First-principles data

Compound & Space group & Theory & Remark & ω$_{max}$(Γ) [cm-1] \\
\hline
HfSnO$_4$ & F$\bar{4}$3m & PBEsol & without LO-TO splitting & 962 \\